First-principles data

Within r2SCAN, SnGe [P6_3mc, hexagonal] is found to have a V/N of 29 Å³/atom.

Within PBEsol, FePtNi6 [Pmm2, orthorhombic] (ε_biax = -1.5% in the (001) plane, all other strains zero) is found to have a D(E) averaged from about 0.2 eV below to about 0.2 eV above E_F of 1.260 states/eV per atom, a spin polarization near the Fermi level of -71.62 % and a largest atomic spin magnetic moment of 2.944 Bohr magnetons.